Computed values

Compound	Case	Method	Remark	Result
S substituting for Si at the metastable form of the coincidence interface of C54 TiSi2(001) with N-terminated TiN(111)	substituting on the most open Si site, one solute atom per 1.38 nm², matched at 7:19 surface cells, rotated by 4.2°, TiN strained by -3.1% and -3.6%, with a the shortest axis and c the longest	r²SCAN	not checked against measurements; an idealized interface, with no sites tried inside the TiN; the clean interface may be only metastable	segregation energy from a substitutional site in bulk TiSi2 (negative if bound) -0.46 eV
S on the Si site at the (113) twin boundary in C54 TiSi2	substituting for Si 2.1 Å from the boundary plane, one solute atom per 0.72 nm², with a the shortest axis and c the longest	r²SCAN	not checked against measurements	segregation energy from a substitutional site in bulk TiSi2 (negative if bound) -0.29 eV
B substituting for Si at the coincidence interface of C54 TiSi2(001) with Si-terminated 3C-SiC(111)	substituting for Si 1.1 Å from the interface plane, one solute atom per 0.59 nm², matched at 3:7 surface cells, rotated by 10.7°, SiC strained by 1.6% and 1%, with a the shortest axis and c the longest	r²SCAN	not checked against measurements; an idealized interface, with no sites tried inside the SiC	segregation energy from a substitutional site in bulk TiSi2 (negative if bound) -0.90 eV
S substituting for Si at the coincidence interface of C54 TiSi2(001) with bcc Ta(110)	substituting for Si 1.1 Å from the interface plane, one solute atom per 1.18 nm², matched at 6:15 surface cells, rotated by 10.7°, Ta strained by 1.6% and 0.2%, with a the shortest axis and c the longest	r²SCAN	not checked against measurements; an idealized interface, with no sites tried inside the Ta	segregation energy from a substitutional site in bulk TiSi2 (negative if bound) -0.41 eV
Si substituting for Ti at the coincidence interface of C54 TiSi2(001) with Ta-terminated WC-type TaN(0001)	one antisite atom per 1.38 nm², matched at 7:19 surface cells, rotated by 4.2°, TaN strained by -1.2% and -1.8%, with a the shortest axis and c the longest	PBEsol	not checked against measurements; an idealized interface, with no sites tried inside the TaN	segregation energy from a substitutional site in bulk TiSi2 (negative if bound) (most stable site) -3.11 eV
Al substituting for Ti at the coincidence interface of C54 TiSi2(001) with two sheets of graphene	one solute atom per 0.59 nm², matched at 1:4 surface cells, rotated by 0.1°, graphene strained by -2.8% and -3.4%, with a the shortest axis and c the longest	rev-vdW-DF2	not checked against measurements; an idealized interface, with no sites tried inside the graphene; the solute relaxes over 1 Å off that site	segregation energy from a substitutional site in bulk TiSi2 (negative if bound) (most stable site) -1.68 eV
S substituting for Si at the coherent interface of C54 TiSi2(001) with O-terminated α-quartz SiO2(0001)	substituting for Si 1.5 Å from the interface plane, one solute atom per 0.59 nm², matched at 1:1 surface cells, rotated by 0.1°, SiO2 strained by -2.9% and -3.4%, with a the shortest axis and c the longest	r²SCAN	not checked against measurements; an idealized interface, with no sites tried inside the SiO2	segregation energy from a substitutional site in bulk TiSi2 (negative if bound) -0.68 eV
P substituting for Si at the coincidence interface of C54 TiSi2(001) with Ru(0001)	substituting on the most compressed Si site, one solute atom per 0.79 nm², matched at 1:3 surface cells, rotated by 29.9°, Ru strained by 2% and 1.4%, with a the shortest axis and c the longest	r²SCAN	not checked against measurements; an idealized interface, with no sites tried inside the Ru	segregation energy from a substitutional site in bulk TiSi2 (negative if bound) 0.37 eV